DFT results

Compound	Symmetry	Functional	Result
Rb₄CaNp₃O₁₂	Im3̄m, no. 229	r²SCAN+U	largest on-site spin moment (sphere-integrated) 0.99 μB
AgPd₂F₆	P4₂/mnm, no. 136	r2SCAN	largest on-site spin moment (sphere-integrated) 1.24 μB
Na₂Ru₂O₇	C2/m, no. 12	r2SCAN	largest on-site spin moment (sphere-integrated) 0.65 μB
Cs₂Np₂O₇	Pbam, no. 55	r²SCAN+U	largest on-site spin moment (sphere-integrated) 0.93 μB; min E(other magnetic orders) − min E(altermagnetic orders) -15 meV per magnetic atom
Rb₄SrNp₃O₁₂	Im3̄m, no. 229	r²SCAN+U	largest on-site spin moment (sphere-integrated) 0.97 μB
KHgRuBr6	P312	r²SCAN+rVV10	largest on-site spin moment (sphere-integrated) 0.75 μB
Mn₂TiF₈	C2/m, no. 12	r²SCAN+U	largest on-site spin moment (sphere-integrated) 4.24 μB
La₂FeCuC	P4/mmm, no. 123	r2SCAN	largest on-site spin moment (sphere-integrated) 2.01 μB
U2O(PO4)2	Cmce	r²SCAN+U	largest on-site spin moment (sphere-integrated) 1.60 μB; min E(other magnetic orders) − min E(altermagnetic orders) -5.3 meV per magnetic atom
KTl₂USe₄	P2/m, no. 10	r²SCAN+rVV10	largest on-site spin moment (sphere-integrated) 1.43 μB
FeNi4Zn5	P4/mmm	r2SCAN	largest on-site spin moment (sphere-integrated) 2.81 μB
ZrMnCuSi₂	I4̄m2, no. 119	r2SCAN	largest on-site spin moment (sphere-integrated) 2.76 μB